When HgPb₃Se₂Te₂ (space group #166) is calculated with LAK (remark: doubtful: it includes the strain energy of another functional's geometry), the formation energy is -0.32 eV/atom. We ran r²SCAN on TlIF₆ (space group #166) and found that its formation energy is -1.73 eV/atom. We ran MACE-MPA-0 (machine-learned potential) on Pt₃PdNb₆Ta₆ (space group #146) and found that its formation energy is -0.35 eV/atom. We ran PBEsol on Ir₃Ru₇ (space group #187) and found that its formation energy is -0.04 eV/atom.